Calculated properties

* MgAl2O4 spinel (Fd-3m), interstitial Ru: DFT (r2SCAN) Q_Bader(Ru), q = +5 2.16 e, Q_Bader(Ru), q = +3 1.43 e, Q_Bader(Ru), q = +2 0.94 e, Q_Bader(Ru), q = +1 0.47 e, Q_Bader(Ru), q = -1 -0.92 e, Q_Bader(Ru), q = -2 -1.54 e